DFT results

RPBE predicts that diffusion of Cu along the (11$\bar{2}$2)[1$\bar{1}$00] symmetric tilt GB in hcp Ru (remark: the same calculation in r2SCAN missed its lab check) has an E$_{segr}$ vs the solute in its ground-state site in bulk Ru (<0 = bound) of -0.24 eV.